{"formula": "Hf3CN2", "sg": "Immm, orthorhombic", "xc": "r2SCAN+SOC", "remark": "doubtful: it includes the strain energy of another functional's geometry", "formation energy from the elements [eV/atom]": -1.7}